crystal & space group & system & method & remark & result \\
\hline
gas-phase reaction of Ni(PF$_3$)$_3$ with HCl giving the oxidative-addition product NiHCl(PF$_3$)$_3$ & - & - & ωB97X-D3(BJ) & the path may end in a higher isomer of the product & q$_{Hirshfeld}$(Ni) in the product -0.15 e \\
bimolecular gas-phase exchange SiHCl$_3$ + Al(CH$_3$)$_3$ → SiCl$_3$CH$_3$ + AlH(CH$_3$)$_2$ & - & - & ωB97M-V//ωB97X-D3(BJ) & not checked against measurements & ΔH of reaction at 298 K -19.8 kJ mol⁻¹; reaction Gibbs energy Δ$_r$G at 100 °C and 1 bar -19.7 kJ mol⁻¹; reaction Gibbs energy Δ$_r$G at 200 °C and 1 bar -20.1 kJ mol⁻¹; reaction Gibbs energy Δ$_r$G at 300 °C and 1 bar -20.6 kJ mol⁻¹; reaction Gibbs energy Δ$_r$G at 400 °C and 1 bar -21.1 kJ mol⁻¹ \\
In$_3$AlAs$_4$ & P$\bar{4}$3m, no. 215 & W-for-Al substitution (WAl), an ordered alloy & r2SCAN+rVV10 & the spin is unsure & number of unpaired electrons in the +2 charge state 1; number of unpaired electrons in the +1 charge state 2; local magnetic moment on the W atom in charge state +2, within its PAW sphere 0.81 μ_B; local magnetic moment on the W atom in charge state +1, within its PAW sphere 1.52 μ_B \\
amorphous InGaZnO4 (cooled at 270 K/ps) & - & O atom (neighbours In at 2.11 Å (which has 5 O), In at 2.25 Å (6 O), In at 2.27 Å (6 O), In at 2.39 Å (6 O)), defect-free, quenched sample 3, 1 eV broadening, energy scale calibrated to ZnO's measured peak & r2SCAN with a full core hole & not checked against measurements; a learned potential made the glass & O K-edge absorption cross section at the 1st of 3 peaks 1.19 Mb; O K-edge absorption cross section at the 2nd of 3 peaks 0.91 Mb; maximum cross-section of the 3rd of 3 peaks in the O K-edge absorption spectrum 0.37 Mb \\
two-atom system of uncharged B and Ge in free space & - & lowest electronic state found & scalar-relativistic r2SCAN & - & highest occupied molecular orbital (HOMO) energy at r = 0.35 Å -2.88 eV; highest occupied molecular orbital (HOMO) energy at r = 0.4 Å -3.90 eV; highest occupied molecular orbital (HOMO) energy at r = 0.45 Å -6.34 eV; highest occupied molecular orbital (HOMO) energy at r = 0.5 Å -7.67 eV; highest occupied molecular orbital (HOMO) energy at r = 0.6 Å -7.72 eV; highest occupied molecular orbital (HOMO) energy at r = 0.7 Å -7.65 eV \\
gas-phase reaction HfCp2(NEt2)2 → HfCp2(NEt2) + NEt2 & - & - & PBE0-D3(BJ) & - & r(Hf-N), leaving ligand, reactant geometry 2.085 angstrom; Σ(Wiberg-Mayer bond orders) to the leaving ligand 0.92; inverse compliance constant of the breaking bond 241 N/m; sum of Bader atomic charges over the leaving ligand in the reactant -0.60 e; D$_e$ to unrelaxed fragments 370 kJ mol⁻¹ \\
a-SiCN:H (21 at.% H, Si$_{46}$N$_{32}$C$_{26}$H$_{28}$) & - & reaction Si-H + NH3 → Si-NH2 + H2 of one molecule with one Si-H bond, at one 1.49 Å bond picked for a low transition state, with the attacked Si bonded to 1 H and 3 C, and the leaving H to 1 Si & rev-vdW-DF2 on r2SCAN+rVV10 geometries & not checked against measurements; the glass is a bond-switching model; this glass's gap and easiest reactions may be those of defects & insertion energy of the intact molecule from the gas phase to a site beside the bond in the empty glass -0.34 eV \\
tetragonal (P42/nmc) ZrO2 with Ti on 6.25% of the cation sites & - & clamped to the polar phase's (001) plane at -3% biaxial strain, in its own lowest orientation, one quasi-random Zr30Ti2O64 cell & HSE06 on r2SCAN+rVV10 geometries & not checked against measurements & calculated energy band gap (counting any defect levels) 5.15 eV \\
amorphous TiO$_2$ surface bearing 4.1 OH groups per nm² & - & reaction O-H* + MoCl5 → O-MoCl4* + HCl at a full inhibitor layer of aniline (bound by aniline + OH* → C6H6N* + H2O; 2.7 per nm²), 1.46 nm² cell & rev-vdW-DF2//r2SCAN+rVV10 & not checked against measurements; from a constrained structure, not a true saddle; its electronic state is in doubt; one patch of a glass that a learned potential made; the products lie above the transition state & E$_{TS}$ relative to the separated reactants -0.19 eV; change in transition-state energy on inhibition, inhibited minus uninhibited, most favourable site on each surface 0.52 eV \\
free-standing (100) slab of monoclinic (P21/c) ZrO$_2$ with 6 cation layers & - & 1×2 cell, bare & PBEsol on r2SCAN+rVV10 geometries & not checked against measurements & surface formation energy (mean of both faces) 1.60 J m-2; energy above the bulk monoclinic (P21/c) polymorph 460.0 meV per cation; absolute electrostatic potential energy difference between the vacuum regions on either side of the slab 0.00 eV \\
B at the Σ11 (113)[1$\bar{1}$0] symmetric tilt grain boundary in bcc Mo & - & one solute atom per 0.99 nm² & r2SCAN & only its sign was checked against measurements & Rice-Wang embrittlement energy per solute atom, signed negative for embrittlers and positive for cohesion enhancers, solute at its lowest-energy site on either fracture surface 0.80 eV; ΔW$_{sep}$ (solute at its lowest-energy fracture-surface site) 0.13 J m-2 \\
gaseous HNsBu2 & - & name: di-sec-butylamine & ωB97M-V//ωB97X-D3(BJ) & - & N 2p AO contribution to the ionized MO (vertical ionization) 70 %; C 2p AO contribution to the ionized MO (vertical ionization) 15 %; H 1s AO contribution to the ionized MO (vertical ionization) 8 %; RMS radius of the vertically ionized orbital 1.5 angstrom \\